First-principles data

* CaO₈TeZr₂ [Cmmm], (001) in-plane biaxial strain of +1.5%: HSEsol (remark: without LO-TO splitting) maximum zone-center phonon frequency (no LO-TO splitting) 799 cm⁻¹